Calculated properties

## intermetallic PdAu4In2 [Cmmm, No. 65]
r²SCAN results
net transport spin polarization along the majority-spin direction: 0.00 %
smallest unscreened plasma frequency for any polarisation direction: 5.43 eV
largest plasma energy ħω_p along any direction: 6.00 eV
ρλ: 13.1 10⁻¹⁶ Ω m²
(ρλ)_min (best transport axis): 12.5 10⁻¹⁶ Ω m²
resistivity × electron MFP, worst axis: 14.3 10⁻¹⁶ Ω m²

## Ag2FeS4Si [Pmn21, No. 31]
time-dependent r2SCAN results
main EELS peak energy (TDDFT): 19.2 eV

## K2NiF4-type Ba2O4Ru
r2SCAN+DMFT at 600 K with no U on the anions results
optical spectral weight ratio SW_DMFT/SW_band (0.5 eV cutoff): 76 %
T_vis of a 10 nm film from DMFT: 69.7 %
fraction of incident solar energy absorbed by the flat metal surface in DMFT: 73 %
DMFT absorption coefficient at 633 nm: 11.9 per μm
DMFT reflectance at 633 nm: 20 %
paramagnetic gap from the DMFT optics calculation: 0.0 eV

## lanthanum zinc silicide (La6ZnSi2) [P-62m, No. 189]
r²SCAN results
volume per atom: 29.1 Å^3/atom